Simulation summary

DFT (r2SCAN) gives trigonal CdZnS₂ (P3m1, trigonal) (-1.2% (101̄0) biaxial strain) a unit-cell parameter c of 26.00 angstrom, a crystallographic density D_x of 4.537 g/cm^3, a mean nearest-neighbour (NN) spacing of 2.390 angstrom, a shortest bond length from Cd to its first coordination sphere of 2.490 angstrom, a longest Cd bond length in the first coordination shell of 2.519 angstrom and a strain component in the direction normal to (101̄0) of 1.212 %.